{"compound": "HfO2 (Pca2₁) doped with Si at 3.12% of the cation sublattice", "system": "fully relaxed at zero stress, one Hf31SiO64 special quasirandom structure, uniform switching path that exchanges the polar and spacer layers", "method": "DFT (r2SCAN)", "remark": "the same calculation in r2SCAN+rVV10 missed its lab check; another path to the same state is lower; real films switch at far lower fields", "theoretical intrinsic coercivity from the steepest slope of the polarization-reversal path, forward [MV/cm]": 14.0, "theoretical intrinsic coercivity from the steepest slope of the polarization-reversal path, backward [MV/cm]": 14.0}
{"compound": "water-induced Si-C bond scission in the Si(OH)3-CH(SiH3)2 cluster model of SiC or SiCO in aqueous solution", "system": "microsolvated by 3 additional waters, in pure water, associative channel", "method": "ωB97M-V/C-PCM//B3LYP-D4", "remark": "this method missed its lab check; the change with temperature is unreliable", "log10 of the per-bond transition state theory rate in s⁻¹ at 80 °C in pure H2O": -13.1, "log10 of the per-bond transition state theory rate in s⁻¹ at 160 °C in pure H2O": -9.9}
{"compound": "H-covered Si(001)-(2×1) whose reaction site has one Ga atom directly underneath", "system": "reaction H* + H* → H2(g) (recombinative desorption) at neighbouring atoms of two dimers in one row (Si-H and Si-H), 2.36 nm² supercell", "method": "transition-state theory on r2SCAN+rVV10", "remark": "this method missed its lab check on barriers", "log10 of the rate constant in s⁻¹ at 400 °C": -1.2, "log10 of the rate constant in s⁻¹ at 600 °C": 2.1, "log10 of the rate constant in s⁻¹ at 800 °C": 4.2, "log10 of the rate constant in s⁻¹ at 1000 °C": 5.7}
{"compound": "Ru", "space_group": "P63/mmc, #194", "system": "aluminum substitutional", "method": "DFT (r2SCAN)", "remark": "not checked against measurements", "dissolution energy of Al, referenced to bulk Al [eV]": -0.77}